Simulation summary

- Sn3Ge5Si6 (P1), antimony substitutional on tin (SbSn) (next to 1 Ge, 1 Si and 2 Sn), 1/6 substitution: DFT (PBEsol) density of states N(E) averaged over approximately EF ± 0.4 eV 0.202 states/eV per atom
- RbKAg2Te2 (P-3m1), (11-20) surface, 9.5 Å film: WC theoretical Eg (direct) 1.665 eV